DFT results

Within PBEsol, TiRu3 (space group Pm-3m) is found to have a lowest zone-center optical phonon frequency (negative if imaginary) of 140.6 cm^-1. Within PET-OMat-S (machine-learned potential), half-Heusler BiHfRh is found to have a lowest zone-center optical phonon frequency (negative if imaginary) of 133.6 cm^-1, an average lattice thermal conductivity at 300 K of 11.18 W/m-K and an isotropic average of the lattice thermal conductivity tensor at 300 K in the absence of isotopic disorder of 11.23 W/m-K. Within HSEsol, orthorhombic Cu$_2$GaY$_2$ (space group No. 65) is found to have a lowest zone-center optical phonon frequency (negative if imaginary) of 85.48 cm^-1. Within PBEsol, Al4NPAs2 (space group P-42m) (+2% biaxial strain in the (001) plane, other dimensions held) is found to have a lowest zone-center optical phonon frequency (negative if imaginary) of 107.8 cm^-1. Within HSE06, trigonal As$_6$Ga$_5$In (space group No. 157) (+3% axial strain along [11$\bar{2}$0] at fixed cross-section) is found to have a lowest zone-center optical phonon frequency (negative if imaginary) of 57.90 cm^-1. Within rVV10, trigonal HfO$_8$W$_2$ (space group No. 164) (+0.8% (0001) biaxial strain) (remark: doubtful: it relaxed to a cell whose proportions differ from the given one's by over 8%) is found to have a lowest zone-center optical phonon frequency (negative if imaginary) of 39.37 cm^-1. Within HSE06, Ca4ZnO5 (space group I4) is found to have a lowest zone-center optical phonon frequency (negative if imaginary) of 99.81 cm^-1. hexagonal Ag$_3$Ti (space group No. 194) (-1% (0001) biaxial strain) was studied in r2SCAN (remark: doubtful), where its lowest zone-center optical phonon frequency (negative if imaginary) equals -162.3 cm^-1.